First-principles data

When C26H18Br2Cl2CuN4O6S2 (space group P-1, triclinic) is calculated with r²SCAN+rVV10, the N–H nearest-neighbor distance is 1.03 Å, the H–C nearest-neighbor distance is 1.08 Å, the C–O nearest-neighbor distance is 1.29 Å, the N–C nearest-neighbor distance is 1.30 Å, the NN C–C separation is 1.37 Å and the O–S nearest-neighbor distance is 1.43 Å.

We ran r²SCAN+rVV10 on C13H21NO4S (space group C2) and found that its H–O nearest-neighbor distance is 0.97 Å, its C–H nearest-neighbor distance is 1.08 Å, its C–O nearest-neighbor distance is 1.41 Å, its O–S nearest-neighbor distance is 1.44 Å, its C–N nearest-neighbor distance is 1.45 Å and its NN C–C separation is 1.51 Å.

We ran r²SCAN+rVV10 on K2BiInS4 (space group P2/m, monoclinic) and found that its In–S nearest-neighbor distance is 2.68 Å, its Bi–S nearest-neighbor distance is 2.81 Å and its K–S nearest-neighbor distance is 3.10 Å.

We ran r²SCAN on CaScAu2 (space group P4/mmm, tetragonal) and found that its Ca–Au nearest-neighbor distance is 3.01 Å and its Sc–Au nearest-neighbor distance is 3.01 Å.

When CaSeO3 (calcium selenite) (space group P2_1/c, monoclinic) is calculated with r²SCAN+rVV10, the Se–O nearest-neighbor distance is 1.68 Å and the Ca–O nearest-neighbor distance is 2.30 Å.

We ran r²SCAN on La2Ni4Zn5 (space group Fmmm) and found that its Ni–Zn nearest-neighbor distance is 2.44 Å and its La–Ni nearest-neighbor distance is 2.95 Å.

We ran r²SCAN on W2Co9Ni (space group P4/mmm) and found that its NN Co–Co separation is 2.44 Å, its Co–Ni nearest-neighbor distance is 2.44 Å and its W–Co nearest-neighbor distance is 2.52 Å.

We ran r²SCAN+rVV10 on Rb2LiNbS4 (space group Fddd, orthorhombic) and found that its Nb–S nearest-neighbor distance is 2.28 Å, its Li–S nearest-neighbor distance is 2.39 Å and its Rb–S nearest-neighbor distance is 3.49 Å.

We ran r²SCAN on Zr6RhPd (space group R-3) and found that its NN Zr–Zr separation is 2.73 Å, its Zr–Rh nearest-neighbor distance is 2.85 Å and its Zr–Pd nearest-neighbor distance is 3.00 Å.

When RbLa3F10 (space group Fm-3m, cubic) is calculated with r²SCAN, the La–F nearest-neighbor distance is 2.35 Å and the Rb–F nearest-neighbor distance is 2.96 Å.

When Tl3Nd2DyS6 (space group C2/m, monoclinic) is calculated with r²SCAN+rVV10, the Dy–S nearest-neighbor distance is 2.75 Å, the Nd–S nearest-neighbor distance is 2.84 Å and the Tl–S nearest-neighbor distance is 3.20 Å.

We ran r²SCAN on ErPdTl (space group P-62m, hexagonal) and found that its Pd–Tl nearest-neighbor distance is 2.80 Å and its Er–Pd nearest-neighbor distance is 3.01 Å.